Computed values

polar o-phase (Pca21) ZrO2 (011) film with 8 layers of metal ions and vacuum on both sides, polarization along c, HCl adsorbed on both sides, 1 per side per 38 Å² surface cell by r²SCAN+rVV10 (remark: not checked against measurements; it may have no barrier to the lower form; only metastable) => bulk-normalized polar displacement at the slab center (component along the bulk polarization) 62 %, modulus of the in-plane polar displacement u_IP (cations relative to anions, slab centre) 0.189 Å, mid-slab polar offset of cations from anions in the direction of the positive surface 0.067 Å
Pt–Pt pair (neutral atoms, isolated), lowest state found, impact parameter b = 0, vs. E_cm by scalar-relativistic CCSD(T) (remark: not checked against measurements; lacks spin-orbit coupling, which matters here) => classical turning point at 1 eV 1.889 Å, classical turning point at 3 eV 1.828 Å, classical turning point at 10 eV 1.688 Å, classical turning point at 30 eV 1.500 Å, classical turning point at 100 eV 1.254 Å
interstitial O in amorphous InGaZnO4 (cooling rate of 3 × 10¹² K/s), site hosting a peroxo group at defect charge 0, one O neighboring Zn at 2.05 Å and In at 2.24 and 2.26 Å, its partner In at 2.13 and 2.17 Å, Fermi level at the bottom of the conduction band, with respect to 1/2 O2 by HSE06 (remark: a learned potential made the glass; not checked against measurements, and a related check on crystals missed; a single hole may be bound too weakly; one site in one model; includes a lasting rearrangement of the glass) => E_f (q = -1) 0.61 eV
amorphous In-Ga-Zn oxide (In:Ga:Zn = 1:1:2), In atom (neighbours O at 2.01, 2.10, 2.21, 2.23 and 2.28 Å; nearest metal Zn at 3.01 Å; 2.24 Å from the defect) at an O vacancy (charge +1; the missing O was bonded to 1 In, 1 Ga and 2 Zn; nearest metals Zn at 1.9 Å, Zn at 1.9 Å, In at 2.2 Å, Ga at 2.9 Å and Ga at 3.6 Å) by HSE06 on r²SCAN geometries (remark: a learned potential made the glass; it may ionize in a larger cell; this form is never the stable one in HSE06) => local s spin magnetization inside the PAW sphere 0.008 electrons, p spin population ρ_p inside the atom's PAW sphere 0.012 electrons, n_d↑ − n_d↓ in the atom's PAW sphere 0.008 electrons
undercoordinated Si atom with a dangling bond and bonds to one O and two Si near the dielectric-semiconductor interface in model 2 of the HfO2/SiO2/Si(001) stack, 0.5 Å into the Si from interface 1, the upper (001) face of Si against SiO2, total charge 0, reaction: Si• + H2 → Si-H + H by r²SCAN + transition-state theory with a kT/h prefactor (remark: one path at one site in one model; the released atom ends up bonded, not free; the same calculation in HSE06 missed its lab check) => common logarithm of the forward rate coefficient in s⁻¹, with zero-point correction, at 125 °C 4.0, common logarithm of the forward rate coefficient in s⁻¹, with zero-point correction, at 400 °C 7.8, zero-point-corrected log10 of the reverse reaction rate in s⁻¹ at 125 °C -7.7, zero-point-corrected log10 of the reverse reaction rate in s⁻¹ at 400 °C 1.0
Al(dmap)Cl adsorbed on Al-terminated θ-CuAl2(001), dmap: 1-dimethylamino-2-propoxide by rev-vdW-DF2 (remark: this method missed its lab check) => formation energy (against Al(s), CH4(g), H2O(g), NH3(g), HCl(g) and H2(g)) 0.36 eV
amorphous In-Ga-Zn oxide (In:Ga:Zn = 5:1:3), O atom (bonded to 3 In and 1 Zn; 3.08 Å from the defect) at an O vacancy holding two H (charge 0; as two H on metals; the missing O was bonded to 3 In and 1 Zn; nearest metals In at 1.9 Å, In at 2.5 Å, In at 2.5 Å, Zn at 2.6 Å and In at 3.6 Å) by LAK on r²SCAN geometries (remark: such values missed their lab check; a learned potential made the glass) => NQCC C_Q for ¹⁷O -3.01 MHz
α-cristobalite-type SiO2(101) with a surface fluorine concentration of 4.9 × 10¹⁸ atoms m⁻², surface O atom (bonded to 2 Si; 1.4 Å below the surface's top heavy atom; one of 4 alike) by HSE06 ΔSCF on r²SCAN+rVV10 geometries (remark: its lab check passed, but had no case like this) => O 1s core-electron binding energy (CEBE) relative to vacuum after calibration to a single measured line 539.24 eV, ΔBE(O 1s) vs. the substrate peak 0.27 eV
gas-phase DI channel e⁻ + BrF2 → 2e⁻ + BrF⁺ + F by r²SCAN-D4//ωB97X-D3(BJ) (remark: not checked against measurements) => minimum energy thermochemically required for the reaction at 0 K 13.25 eV
water attack on the SiN_x model cluster Si(NH2)2F-NHSiH3 in the aqueous phase with rupture of the Si–N bond, 1 further explicit water, in pure water, associative path by ωB97M-V/C-PCM//B3LYP-D4 (remark: this method missed its lab check; in ωB97M-V/SMD it lies below a neighboring minimum, so is no barrier from that side) => Gibbs free energy change from the isolated reactants to the second transition state (hydrogen transfer) at 25 °C 49.1 kJ mol⁻¹, ΔG(separated reactants → H-transfer TS3) at 25 °C 52.4 kJ mol⁻¹
Si–Ge bond cleavage in Si(GeH3)(OH)2-GeH3 (a cluster model of SiGe) by F⁻ in aqueous solution, microsolvated by 3 extra waters, 1 mol/L etchant, associative route by ωB97M-V/SMD//B3LYP-D4 (remark: this method missed its lab check) => E_el(product complex) − E_el(separated reactants) -132.1 kJ mol⁻¹
Be-doped rocksalt Al0.67Sc0.33N with 18.8% cation substitution and charge-compensating vacancies on 6.25% of the nitrogen sites, σ = 0, single SQS configuration, Al23Sc16Be9N45 by r²SCAN+rVV10 => ECN of N 4.5, average length of bonds to N 1.982 Å
an N dangling bond (backed by two Si) with added H near the interface of SiO2 on Si3N4, 5.1 Å into the amorphous Si3N4 from interface 1 by r2SCAN (remark: one site in one model; shallow levels aren't counted; a lower structure may be missing) => stable charge state q for any E_F in the a-Si3N4 gap 0.00 e
free-standing fluorite-type CeO2 (Fm-3m) nanosheet with (110) faces and 8 cation layers, H2O adsorbed on both faces, 6 per 42 Å² on each by r²SCAN+rVV10 (remark: not checked against measurements) => ECoN in cation layer 1 from the surface (mean of both sides) 7.4, ECoN in cation layer 2 from the surface (mean of both sides) 7.9, ECoN in cation layer 3 from the surface (mean of both sides) 8.0, ECoN in cation layer 4 from the surface (mean of both sides) 8.0
MgO (Fm-3m), Li on Mg's site, in its lowest form at each charge by HSE06 (remark: the supercell may bias an open shell's anisotropy; not checked against measurements) => algebraically smallest eigenvalue of P_ij, the elastic dipole tensor, in the 0 charge state (positive if the crystal expands) 0.1 eV, second-largest principal component of the elastic dipole tensor for charge state 0 (positive if the defect expands the lattice) 0.1 eV, largest principal value of the elastic dipole tensor in charge state 0 (positive for lattice expansion) 0.9 eV
native oxide of molybdenum, modeled as amorphous MoO3 with 4.1 OH per nm², reaction [C4H9O3P]H* + HfCl4 → [C4H9O3P]HfCl3* + HCl at a full inhibitor layer of butylphosphonic acid (bound by BuPO3H2 + OH* → PC4H10O3* + H2O; 3.4 per nm²), in-plane cell area 1.46 nm², pressure of the gas 10 Pa by transition-state theory on optB88-vdW//r²SCAN+rVV10 (remark: not checked against measurements; a chelated product may be lower; a structure isn't fully relaxed; from a constrained structure, not a true saddle; one patch of a glass that a learned potential made; with estimated vibrations) => log₁₀ of the net reaction rate per surface site (s⁻¹) at 150 °C, side reactions ignored 4.2, log₁₀ of the net reaction rate per surface site (s⁻¹) at 250 °C, side reactions ignored 4.1, log₁₀ of the net reaction rate per surface site (s⁻¹) at 350 °C, side reactions ignored 4.1
amorphous InZnO_x (In/Zn = 1/3), O atom (neighbours Zn at 1.96 Å (which has 4 O), Zn at 1.98 Å (4 O), In at 2.06 Å (5 O), Zn at 2.34 Å (5 O)), defect-free quenched configuration #4 by r²SCAN ΔSCF (remark: not checked against measurements; a learned potential made the glass) => O 1s core-level shift (CLS) from the mean O binding energy in the pristine film -0.02 eV
reaction RhCp(CO)2* + O* → Rh(CO)2* + cyclo[CH(O)CHCHCHCH]* on Rh(111) precovered with 10.2 O per nm², cell cross-section 1.57 nm^2 by optB88-vdW//rev-vdW-DF2 (remark: the same calculation in rev-vdW-DF2 missed its lab check on clean surfaces' barriers; the barrier may be far too high, as the path may not begin at the reactant's lowest pose; the layer rearranges into a higher form than its reference, and a lower one may exist; the barrier may be too low, as DFT didn't follow the whole path; only an estimate, as no saddle converged; the clean surface's cell may differ in width; the clean surface's value is doubtful) => change in transition-state energy from the clean surface, with both energies relative to the gas 2.75 eV
orthorhombic Pt2Mo (Immm), (101) surface orientation, in-plane transport direction orthogonal to [010], no grain boundaries, purely diffuse surface scattering by PBEsol + a Boltzmann size-effect model (remark: not checked against measurements; its bulk resistivity comes from a calculation that missed its lab check; the lattice has imaginary phonons at 295 K in one or more functionals) => resistivity of a 5 nm wide square wire at 295 K 57.2 μΩ cm, resistivity of a 10 nm wide square wire at 295 K 39.9 μΩ cm, resistivity of a 20 nm wide square wire at 295 K 31.3 μΩ cm
AlN, carbon dopant on a nitrogen site (CN), charge +2, spin 1/2, about Cs symmetry, nucleus: Al with 4 N at 1.86 to 2.01 Å, 3.02 Å from the atom with the most spin, mean of 2 alike by HSE06 (remark: this charge is never the stable one; the ground state is unsure; the isotropic part lacks core polarization) => a_iso(²⁷Al) 23.6 MHz, ²⁷Al dipolar hyperfine coupling b (A_∥ = a_iso + 2b) 3.16 MHz
Ruddlesden-Popper phase Ca3Ti2O7, (001) film at -2% biaxial strain, space group Cmc21, the ideal Ruddlesden-Popper cell's axes a ≤ b, single domain at 0 K and fixed strain by r²SCAN+rVV10 with PBEsol's Born charges and ε∞ (remark: this method missed its lab check; the cell is polar, so this may be a frozen ferroelectric's response) => avg. static dielectric constant κ 59.9, out-of-plane static κ 29.3, static dielectric constant along a 75.2, ε_b(0) 75.2, static ε_r along c 29.3
Co(0001) (clean surface), Cl atom (in ClSi; bonded to Si) of reacted Si2Cl6 (split into Cl3Si2 (on Co) and 3 × Cl (on Co)), surface coverage 1.19 nm⁻² by r²SCAN on r²SCAN+rVV10 geometries (remark: other products may be lower) => atoms-in-molecules (AIM) charge on Cl in the ground state -0.72 e, Bader charge of Cl with the core hole (hole charge included) -0.07 e, Bader electron gain ΔN of the adsorbate in response to core ionization (overestimates the transferred charge) 0.97
BCl3/C54-TiSi2(001) adsorption system with a bare substrate, intact molecule, surface coverage 0.64 nm^-2 by r²SCAN+rVV10 (remark: not checked against measurements; the thin slab distorts; the surface is metastable, as it has a lower form) => adsorption energy, defined as E(adsorbate/surface) − E(surface) − E(free adsorbate) -2.47 eV
C–H bond scission in C5H6* to give C5H5* and H* on W(110) by r²SCAN+rVV10//rev-vdW-DF2 (remark: the same calculation in rev-vdW-DF2 missed its lab check) => energy barrier for the surface reaction from the adsorbed initial state 0.24 eV, energy of the activated complex relative to the reactant in the gas phase -2.73 eV